Compound; Case; Method; Remark; Quadrupole coupling C_Q of ¹⁷O [MHz]; Field-gradient asymmetry η
amorphous In-Ga mixed oxide with a molar In-to-Ga ratio of 1:1; "O atom (bonded to 1 In and 2 Ga; 3.78 Å from the defect) at interstitial H (charge +1; as a hydroxyl; nearest metals Ga at 2.4 Å, In at 2.6 Å, Ga at 2.9 Å, In at 3.0 Å and In at 3.2 Å)"; DFT-r2SCAN; "such values missed their lab check; a learned potential made the glass"; 5.16; 0.33
amorphous 4:1:1 indium-gallium-zinc oxide; "O atom (bonded to 1 In, 1 Ga and 2 Zn; 3.07 Å from the defect) at interstitial H (charge -1; as a hydroxyl; nearest metals Ga at 2.5 Å, Zn at 2.7 Å, In at 2.7 Å, Zn at 3.1 Å and In at 3.2 Å)"; DFT-r2SCAN; "such values missed their lab check; a learned potential made the glass; it may ionize in a larger cell; metals trap two of the electrons, and in HSE06 such forms are almost never as stable as charge +1"; 4.04; 0.37